DFT results

optB88-vdW gives SnAgBaNaSe4 in I-4, No. 82 a computed minimum direct band gap of 1.150 eV.

GGA-PBEsol gives Al2CO in I-42d (+2% uniaxial strain along [100], other dimensions held) a computed minimum direct band gap of 2.157 eV.